Simulation summary

Task: estimate the RPBE on rescaled r²SCAN geometries result for a freestanding (110) thin film (t = 2.24 nm) of tungsten [Im-3m, #229] (10 ML, T = 300 K, I ∥ [001]) (remark: not checked against measurements).
Answer: ballistic-limit G/W (chemical potential shift Δμ = -0.2 eV) 27.9 G₀/nm, ballistic-limit G/W (chemical potential shift Δμ = -0.1 eV) 28.1 G₀/nm, ballistic-limit G/W (chemical potential shift Δμ = +0.1 eV) 32.1 G₀/nm and ballistic-limit G/W (chemical potential shift Δμ = +0.2 eV) 34.7 G₀/nm

Q: What does PBEsol on rescaled r²SCAN geometries give for a freestanding (110) thin film (t = 0.7 nm) of tantalum metal [Im-3m, #229] (3 layers of atoms, upper face decorated with ordered oxygen adatoms (6.5 nm⁻²), J ∥ [1-1-1], T = 300 K) (remark: not checked against measurements)?
A: The ballistic-limit G/W (chemical potential shift Δμ = -0.2 eV) is 7.66 G₀/nm, the ballistic-limit G/W (chemical potential shift Δμ = -0.1 eV) is 8.24 G₀/nm, the ballistic-limit G/W (chemical potential shift Δμ = +0.1 eV) is 8.23 G₀/nm and the ballistic-limit G/W (chemical potential shift Δμ = +0.2 eV) is 8.56 G₀/nm.

Q: What does r²SCAN give for a freestanding (112) thin film (t = 0.67 nm) of tantalum arsenide [I4_1md, #109] (6 atomic layers thick, inequivalent surfaces, Ta termination on top, current in the [1-10] direction at 300 K) (remark: not checked against measurements; magnetic here, unlike the bulk, perhaps spuriously; functionals differ widely on its moments; very sensitive to the Fermi level)?
A: The ballistic-limit G/W (chemical potential shift Δμ = -0.2 eV) is 2.13 G₀/nm, the ballistic-limit G/W (chemical potential shift Δμ = -0.1 eV) is 2.17 G₀/nm, the ballistic-limit G/W (chemical potential shift Δμ = +0.1 eV) is 1.75 G₀/nm and the ballistic-limit G/W (chemical potential shift Δμ = +0.2 eV) is 2.03 G₀/nm.

Q: What does RPBE on rescaled r²SCAN geometries give for a free-standing 1.83 nm thick (001) film of TiAl [P4/mmm] (indices of the four-atom cell, 9 atomic layers, both faces Al-terminated, 300 K, current along [1-10]) (remark: not checked against measurements)?
A: The G_ball/W is 15.6 G₀/nm, the ballistic conductance per unit cross-sectional area is 0.654 ×10¹⁵ S/m², the bulk-normalized ballistic conductance per area is 0.777 and the CRTA conductivity divided by the bulk value at identical τ is 0.688.

Q: What does r²SCAN give for a freestanding (100) thin film (t = 0.76 nm) of rhodium metal [Fm-3m, #225] (4 layers of atoms, upper face decorated with ordered hydrogen adatoms (6.9 nm⁻²), J ∥ [001], T = 300 K) (remark: not checked against measurements; magnetic here, unlike the bulk, perhaps spuriously; functionals differ widely on its moments)?
A: The ballistic-limit G/W (chemical potential shift Δμ = -0.2 eV) is 16.7 G₀/nm, the ballistic-limit G/W (chemical potential shift Δμ = -0.1 eV) is 15.6 G₀/nm, the ballistic-limit G/W (chemical potential shift Δμ = +0.1 eV) is 14.8 G₀/nm and the ballistic-limit G/W (chemical potential shift Δμ = +0.2 eV) is 15.3 G₀/nm.

Q: What does PBEsol on rescaled r²SCAN geometries give for a free-standing 1.76 nm thick (11-20) film of TaN [P-6m2] (12 atomic layers, 300 K, current along [1-100]) (remark: not checked against measurements)?
A: The ballistic-limit G/W (chemical potential shift Δμ = -0.2 eV) is 4.60 G₀/nm, the ballistic-limit G/W (chemical potential shift Δμ = -0.1 eV) is 3.98 G₀/nm, the ballistic-limit G/W (chemical potential shift Δμ = +0.1 eV) is 3.65 G₀/nm and the ballistic-limit G/W (chemical potential shift Δμ = +0.2 eV) is 3.93 G₀/nm.

Q: What does PBEsol on rescaled r²SCAN geometries give for a free-standing 1.09 nm thick (110) film of Ir [Fm-3m] (8 atomic layers, with 9.5 O atoms/nm² adsorbed in an ordered layer on the top face, 300 K, current along [1-10]) (remark: not checked against measurements)?
A: The G_ball/W is 19.7 G₀/nm, the ballistic conductance per unit cross-sectional area is 1.41 ×10¹⁵ S/m², the bulk-normalized ballistic conductance per area is 0.690 and the CRTA conductivity divided by the bulk value at identical τ is 0.416.

Q: What does PBEsol on rescaled r²SCAN geometries give for a freestanding (110) thin film (t = 0.76 nm) of copper [Fm-3m, #225] (6 layers of atoms, upper face decorated with ordered chlorine adatoms (5.5 nm⁻²), J ∥ [1-10], T = 300 K) (remark: not checked against measurements)?
A: The G_ball/W is 8.00 G₀/nm, the ballistic conductance per unit cross-sectional area is 0.820 ×10¹⁵ S/m², the bulk-normalized ballistic conductance per area is 0.693, the CRTA conductivity divided by the bulk value at identical τ is 0.530 and the fraction of the adsorbate-free film's ballistic conductance along the same lattice direction is 0.609.

Task: estimate the RPBE on rescaled r²SCAN geometries result for a freestanding (101) thin film (t = 2.96 nm) of molybdenum disilicide [I4/mmm, #139] (30-atomic-layer slab, both surfaces Si-terminated, unrelaxed spacing of 0.99 Å to the subsurface Mo layer, T = 300 K, transport along [1-1-1]) (remark: not checked against measurements).
Answer: ballistic-limit G/W (chemical potential shift Δμ = -0.2 eV) 8.05 G₀/nm, ballistic-limit G/W (chemical potential shift Δμ = -0.1 eV) 7.95 G₀/nm, ballistic-limit G/W (chemical potential shift Δμ = +0.1 eV) 7.76 G₀/nm and ballistic-limit G/W (chemical potential shift Δμ = +0.2 eV) 6.62 G₀/nm

Q: What does r²SCAN give for a freestanding (111) thin film (t = 1.24 nm) of titanium disilicide [Fddd, #70] (a < b < c, 20 atomic layers thick, both surfaces Si-terminated, cut 0.28 Å above the next Si plane, T = 300 K, transport along [1-10]) (remark: not checked against measurements; partly reconstructed from the ideal cut)?
A: The ballistic-limit G/W (chemical potential shift Δμ = -0.2 eV) is 7.59 G₀/nm, the ballistic-limit G/W (chemical potential shift Δμ = -0.1 eV) is 7.67 G₀/nm, the ballistic-limit G/W (chemical potential shift Δμ = +0.1 eV) is 6.28 G₀/nm and the ballistic-limit G/W (chemical potential shift Δμ = +0.2 eV) is 5.52 G₀/nm.

Task: estimate the PBEsol on rescaled r²SCAN geometries result for a freestanding (0001) thin film (t = 2.41 nm) of tungsten carbide [P-6m2, #187] (17 atomic layers, W-terminated on both sides, T = 300 K, transport along [11-20]) (remark: not checked against measurements).
Answer: G_ball/W 10.9 G₀/nm, ballistic conductance per unit cross-sectional area 0.353 ×10¹⁵ S/m², bulk-normalized ballistic conductance per area 1.16 and CRTA conductivity divided by the bulk value at identical τ 1.16

Q: What does RPBE on rescaled r²SCAN geometries give for a freestanding (0001) thin film (t = 0.8 nm) of molybdenum phosphide [P-6m2, #187] (conduction along [1-100] at 300 K, ordered array of 5.5 chlorine adatoms per nm² on the upper face of 5 atomic layers ending in molybdenum on both sides) (remark: not checked against measurements; the adsorbed atoms are so close that they probably repel and overlap)?
A: The G_ball/W is 7.40 G₀/nm, the ballistic conductance per unit cross-sectional area is 0.717 ×10¹⁵ S/m², the bulk-normalized ballistic conductance per area is 1.20 and the CRTA conductivity divided by the bulk value at identical τ is 0.510.

Q: What does RPBE on rescaled r²SCAN geometries give for a free-standing 0.33 nm thick (100) film of TiSi [Pnma] (4 atomic layers, both faces Ti-terminated and cut 0.86 Å above the next Si layer, 300 K, current along [001]) (remark: not checked against measurements; very sensitive to the Fermi level)?
A: The G_ball/W is 0.835 G₀/nm, the ballistic conductance per unit cross-sectional area is 0.197 ×10¹⁵ S/m², the bulk-normalized ballistic conductance per area is 0.838 and the CRTA conductivity divided by the bulk value at identical τ is 0.520.

Task: estimate the PBEsol on rescaled r²SCAN geometries result for a freestanding (111) thin film (t = 0.78 nm) of ruthenium aluminide [Pm-3m, #221] (conduction along [10-1] at 300 K, ordered array of 6.5 oxygen adatoms per nm² on the upper face of 9 atomic layers ending in aluminum on both sides) (remark: not checked against measurements).
Answer: ballistic-limit G/W (chemical potential shift Δμ = -0.2 eV) 5.07 G₀/nm, ballistic-limit G/W (chemical potential shift Δμ = -0.1 eV) 4.14 G₀/nm, ballistic-limit G/W (chemical potential shift Δμ = +0.1 eV) 4.51 G₀/nm and ballistic-limit G/W (chemical potential shift Δμ = +0.2 eV) 5.21 G₀/nm

Task: estimate the PBEsol on rescaled r²SCAN geometries result for a freestanding (001) thin film (t = 0.64 nm) of titanium trialuminide [I4/mmm, #139] (D022 structure, 3 atomic layers, both faces Al-terminated, 300 K, current along [110]) (remark: not checked against measurements).
Answer: G_ball/W 5.12 G₀/nm, ballistic conductance per unit cross-sectional area 0.619 ×10¹⁵ S/m², bulk-normalized ballistic conductance per area 1.26 and CRTA conductivity divided by the bulk value at identical τ 1.02

Task: estimate the r²SCAN result for a free-standing 0.45 nm thick (100) film of IrAl [Pm-3m] (3 atomic layers, both faces Al-terminated, 300 K, current along [010]) (remark: not checked against measurements).
Answer: ballistic-limit G/W (chemical potential shift Δμ = -0.2 eV) 4.64 G₀/nm, ballistic-limit G/W (chemical potential shift Δμ = -0.1 eV) 5.07 G₀/nm, ballistic-limit G/W (chemical potential shift Δμ = +0.1 eV) 6.42 G₀/nm and ballistic-limit G/W (chemical potential shift Δμ = +0.2 eV) 6.74 G₀/nm

Q: What does r²SCAN give for a freestanding (100) thin film (t = 3.06 nm) of scandium trialuminide [Pm-3m, #221] (15 atomic layers, Al-terminated on both sides, T = 300 K, transport along [010]) (remark: not checked against measurements)?
A: The ballistic-limit G/W (chemical potential shift Δμ = -0.2 eV) is 21.1 G₀/nm, the ballistic-limit G/W (chemical potential shift Δμ = -0.1 eV) is 20.5 G₀/nm, the ballistic-limit G/W (chemical potential shift Δμ = +0.1 eV) is 20.0 G₀/nm and the ballistic-limit G/W (chemical potential shift Δμ = +0.2 eV) is 19.0 G₀/nm.

Task: estimate the PBEsol on rescaled r²SCAN geometries result for a freestanding (111) thin film (t = 1.84 nm) of cobalt disilicide [Fm-3m, #225] (18 atomic layers thick, terminated on each side by Si 0.77 Å above the next Co plane before relaxation, ordered top-side H adsorption at 8.2×10¹⁴ atoms/cm², [1-21] transport at 300 K) (remark: not checked against measurements).
Answer: ballistic-limit G/W (chemical potential shift Δμ = -0.2 eV) 17.5 G₀/nm, ballistic-limit G/W (chemical potential shift Δμ = -0.1 eV) 16.1 G₀/nm, ballistic-limit G/W (chemical potential shift Δμ = +0.1 eV) 15.5 G₀/nm and ballistic-limit G/W (chemical potential shift Δμ = +0.2 eV) 14.4 G₀/nm

Q: What does r²SCAN give for a freestanding (111) thin film (t = 1.07 nm) of nickel monoaluminide [Pm-3m, #221] (conduction along [1-21] at 300 K, ordered array of 7.1 hydrogen adatoms per nm² on the upper face of 13 atomic layers ending in aluminum on both sides) (remark: not checked against measurements)?
A: The G_ball/W is 10.2 G₀/nm, the ballistic conductance per unit cross-sectional area is 0.734 ×10¹⁵ S/m², the bulk-normalized ballistic conductance per area is 0.702, the CRTA conductivity divided by the bulk value at identical τ is 0.516 and the fraction of the adsorbate-free film's ballistic conductance along the same lattice direction is 1.08.

Task: estimate the RPBE on rescaled r²SCAN geometries result for a free-standing 1.21 nm thick (100) film of NbAs [I41md] (7 atomic layers, 300 K, current along [010]) (remark: not checked against measurements; functionals differ widely on its moments; very sensitive to the Fermi level).
Answer: G_ball/W 3.37 G₀/nm, ballistic conductance per unit cross-sectional area 0.214 ×10¹⁵ S/m², bulk-normalized ballistic conductance per area 3.99, CRTA conductivity divided by the bulk value at identical τ 1.68 and percentage of ballistic conductance carried by majority-spin electrons 47 %

Q: What does PBEsol on rescaled r²SCAN geometries give for a freestanding (100) thin film (t = 1.71 nm) of PtAl intermetallic [P2_13, #198] (thickness: 14 atomic layers, termination on both faces: Al/Pt cut 0.92 Å above the next Al/Pt layer, temperature: 300 K, current direction: more conductive in-plane <100>) (remark: not checked against measurements)?
A: The G_ball/W is 5.38 G₀/nm, the ballistic conductance per unit cross-sectional area is 0.245 ×10¹⁵ S/m², the bulk-normalized ballistic conductance per area is 1.17 and the CRTA conductivity divided by the bulk value at identical τ is 1.18.

Task: estimate the PBEsol on rescaled r²SCAN geometries result for a freestanding (10-10) thin film (t = 0.74 nm) of vanadium disilicide [P6_222, #180] (11-layer slab, Si-terminated on both sides, outermost Si–Si interlayer spacing 0.64 Å before relaxation, transport along [1-210] at 300 K) (remark: not checked against measurements).
Answer: ballistic-limit G/W (chemical potential shift Δμ = -0.2 eV) 3.68 G₀/nm, ballistic-limit G/W (chemical potential shift Δμ = -0.1 eV) 2.85 G₀/nm, ballistic-limit G/W (chemical potential shift Δμ = +0.1 eV) 3.11 G₀/nm and ballistic-limit G/W (chemical potential shift Δμ = +0.2 eV) 3.73 G₀/nm

Q: What does PBEsol on rescaled r²SCAN geometries give for a freestanding (111) thin film (t = 0.31 nm) of nickel disilicide [Fm-3m, #225] (3-atomic-layer slab, both surfaces Si-terminated, unrelaxed spacing of 0.78 Å to the subsurface Ni layer, T = 300 K, transport along [1-21]) (remark: not checked against measurements)?
A: The G_ball/W is 4.18 G₀/nm, the ballistic conductance per unit cross-sectional area is 1.04 ×10¹⁵ S/m², the bulk-normalized ballistic conductance per area is 1.71 and the CRTA conductivity divided by the bulk value at identical τ is 1.72.

Task: estimate the r²SCAN result for a freestanding (111) thin film (t = 4.03 nm) of elemental silver [Fm-3m, #225] (17 ML, T = 300 K, I ∥ [1-21]) (remark: not checked against measurements).
Answer: G_ball/W 43.5 G₀/nm, ballistic conductance per unit cross-sectional area 0.837 ×10¹⁵ S/m², bulk-normalized ballistic conductance per area 0.964 and CRTA conductivity divided by the bulk value at identical τ 0.941

Q: What does r²SCAN give for a freestanding (100) thin film (t = 0.5 nm) of tantalum phosphide [I4_1md, #109] (3 ML, T = 300 K, I ∥ [010]) (remark: not checked against measurements; magnetic here, unlike the bulk, perhaps spuriously)?
A: The ballistic-limit G/W (chemical potential shift Δμ = -0.2 eV) is 3.39 G₀/nm, the ballistic-limit G/W (chemical potential shift Δμ = -0.1 eV) is 3.30 G₀/nm, the ballistic-limit G/W (chemical potential shift Δμ = +0.1 eV) is 2.24 G₀/nm and the ballistic-limit G/W (chemical potential shift Δμ = +0.2 eV) is 2.92 G₀/nm.

Q: What does PBEsol on rescaled r²SCAN geometries give for a freestanding (0001) thin film (t = 0.64 nm) of ruthenium metal [P6_3/mmc, #194] (3 layers of atoms, upper face decorated with ordered oxygen adatoms (7.9 nm⁻²), J ∥ [1-100], T = 300 K) (remark: not checked against measurements)?
A: The G_ball/W is 11.1 G₀/nm, the ballistic conductance per unit cross-sectional area is 1.36 ×10¹⁵ S/m², the bulk-normalized ballistic conductance per area is 0.958, the CRTA conductivity divided by the bulk value at identical τ is 0.608 and the fraction of the adsorbate-free film's ballistic conductance along the same lattice direction is 0.838.

Task: estimate the RPBE on rescaled r²SCAN geometries result for a freestanding (100) thin film (t = 0.23 nm) of zirconium mononitride [Fm-3m, #225] (thickness 1 ML, temperature 300 K, current direction [001]) (remark: not checked against measurements; a slightly lower magnetic state may exist).
Answer: ballistic-limit G/W (chemical potential shift Δμ = -0.2 eV) 3.21 G₀/nm, ballistic-limit G/W (chemical potential shift Δμ = -0.1 eV) 3.90 G₀/nm, ballistic-limit G/W (chemical potential shift Δμ = +0.1 eV) 4.89 G₀/nm and ballistic-limit G/W (chemical potential shift Δμ = +0.2 eV) 5.32 G₀/nm

Task: estimate the PBEsol on rescaled r²SCAN geometries result for a freestanding (111) thin film (t = 0.48 nm) of gold [Fm-3m, #225] (2 ML, T = 300 K, I ∥ [10-1]) (remark: not checked against measurements).
Answer: G_ball/W 6.19 G₀/nm, ballistic conductance per unit cross-sectional area 1.02 ×10¹⁵ S/m², bulk-normalized ballistic conductance per area 1.11 and CRTA conductivity divided by the bulk value at identical τ 1.06

Task: estimate the r²SCAN result for a freestanding (0001) thin film (t = 0.66 nm) of niobium disilicide [P6_222, #180] (3 ML, T = 300 K, I ∥ [11-20]) (remark: not checked against measurements).
Answer: G_ball/W 4.98 G₀/nm, ballistic conductance per unit cross-sectional area 0.586 ×10¹⁵ S/m², bulk-normalized ballistic conductance per area 1.64 and CRTA conductivity divided by the bulk value at identical τ 1.37

Q: What does PBEsol on rescaled r²SCAN geometries give for a freestanding (110) thin film (t = 0.57 nm) of copper dialuminide [I4/mcm, #140] (5-layer slab, Al-terminated on both sides, outermost Al–Al interlayer spacing 1.35 Å before relaxation, ordered N adlayer on the top surface at 4.9 atoms/nm², transport along [001] at 300 K) (remark: not checked against measurements)?
A: The G_ball/W is 4.16 G₀/nm, the ballistic conductance per unit cross-sectional area is 0.569 ×10¹⁵ S/m², the bulk-normalized ballistic conductance per area is 0.498, the CRTA conductivity divided by the bulk value at identical τ is 0.203 and the fraction of the adsorbate-free film's ballistic conductance along the same lattice direction is 0.605.

Q: What does PBEsol on rescaled r²SCAN geometries give for a freestanding (111) thin film (t = 0.73 nm) of molybdenum [Im-3m, #229] (8 layers of atoms, upper face decorated with ordered nitrogen adatoms (5.8 nm⁻²), J ∥ [10-1], T = 300 K) (remark: not checked against measurements)?
A: The G_ball/W is 3.73 G₀/nm, the ballistic conductance per unit cross-sectional area is 0.400 ×10¹⁵ S/m², the bulk-normalized ballistic conductance per area is 0.324, the CRTA conductivity divided by the bulk value at identical τ is 0.0858 and the fraction of the adsorbate-free film's ballistic conductance along the same lattice direction is 0.526.

Q: What does PBEsol on rescaled r²SCAN geometries give for a freestanding (0001) thin film (t = 4.1 nm) of osmium [P6_3/mmc, #194] (19 ML, T = 300 K, I ∥ [11-20]) (remark: not checked against measurements; a lower magnetic state may have been missed)?
A: The G_ball/W is 64.9 G₀/nm, the ballistic conductance per unit cross-sectional area is 1.23 ×10¹⁵ S/m², the bulk-normalized ballistic conductance per area is 1.04 and the CRTA conductivity divided by the bulk value at identical τ is 0.979.